Calculated properties

optB86b-vdW gives an atomically thin sheet of orthorhombic tungsten rhenium selenide WReSe4 (space group Pmmn) (3 layers) a mean density of states in a window of roughly ±0.2 eV centred on EF of 0.430 states/eV per atom.
r2SCAN predicts that the orthorhombic intermetallic Mn2Co3Al (100) surface (space group Cmmm) (7.9 Å film) has a mean density of states in a window of roughly ±0.2 eV centred on EF of 0.511 states/eV per atom, a spin polarization near the Fermi level of 26.48 % and a max. atomic spin moment ms of 3.620 μ_B.